H diffusion along the Σ9 (221)[1-10] symmetric tilt grain boundary in bcc Mo by DFT (r2SCAN) (remark: this method missed its lab check) => energy change on segregation from the lowest-energy site in bulk Mo (negative if energetically favourable) -0.89 eV